At the r2SCAN+rVV10 level, Ni_1 on Co(0001) (remark: this method missed its lab check on barriers) shows a hopping diffusion barrier in the easiest direction of 0.048 eV.

According to r2SCAN+rVV10, one adsorbed tungsten atom on the (211) surface of W (remark: this method missed its lab check on barriers; the program warned about an electronic state; the slab's magnetism may be an artefact) has a hopping diffusion barrier in the easiest direction of 0.846 eV, a hopping diffusion barrier in the second easiest direction of 3.075 eV and a barrier for exchange with a surface atom of 1.927 eV.

According to GGA-PBEsol, a single Cu adatom on Mo(110) with Au in a quarter of its top layer (remark: not checked against measurements; the added element's arrangement is assumed) has a hopping diffusion barrier in the easiest direction of 0.579 eV and a barrier for exchange with a surface atom of 0.598 eV.

At the GGA-PBEsol level, an isolated Ru adatom on 1 ML pseudomorphic Pd/Ru(0001) (remark: not checked against measurements; the added element's arrangement is assumed) shows a hopping diffusion barrier in the easiest direction of 0.143 eV.

At the RPBE level, a single Ru adatom on Cu(111) under 1.5% of biaxial tension (remark: not checked against measurements) shows a hopping diffusion barrier in the easiest direction of 0.016 eV.

At the GGA-PBEsol level, Nb/graphene (single adatom) (remark: the same calculation in r2SCAN+rVV10 missed its lab check on barriers; assumes that the spin changes freely along the path; functionals disagree on its spin) shows a hopping diffusion barrier in the easiest direction of 0.587 eV.

According to RPBE, Cu_1 on Ti(0001) (remark: the same calculation in r2SCAN+rVV10 missed its lab check on barriers) has a hopping diffusion barrier in the easiest direction of 0.024 eV.

At the r2SCAN+rVV10 level, Ag_1 on Ni(111) (remark: this method missed its lab check on barriers) shows a hopping diffusion barrier in the easiest direction of 0.057 eV.

At the GGA-PBEsol level, Co_1 on Ir(111) (remark: the same calculation in r2SCAN+rVV10 missed its lab check on barriers) shows a hopping diffusion barrier in the easiest direction of 0.291 eV.

According to r2SCAN+rVV10, Ru/Ta(110) (single adatom, 3% biaxial tensile strain) (remark: not checked against measurements) has a hopping diffusion barrier in the easiest direction of 0.721 eV.

At the GGA-PBEsol level, one Mo adatom on H/Si(100)-(2×1) with H–Si–Si–H dimers (remark: the same calculation in r2SCAN+rVV10 missed its lab check on barriers; the adatom is metastable, as it's lower once it enters or rearranges the surface; it may sink or react before it hops; it lies within the top layers, so is no ordinary adatom; assumes that the spin changes freely along the path) shows a hopping diffusion barrier in the easiest direction of 1.470 eV.